compound  system  theory  remark  mean length of the O-Ta bonds to the surface [Å]  mean length of the C-Ta bonds to the surface [Å]  mean Bader charge of a molecule's largest adsorbed fragment [e]  change in the cell's dipole moment from the uninhibited surface (positive if its positive end points outward) [e Å]
amorphous Ta2O5 with 4.7 OH/nm²  full inhibitor layer of acetic acid (bound by AcOH + OH* → C2H3O2* + H2O), lateral cell area 1.27 nm², 3.9 molecules per square nanometre  r²SCAN+rVV10  one patch of a glass that a learned potential made; some protons have moved; the slab has a lower form  2.11  2.54  -0.51  0.08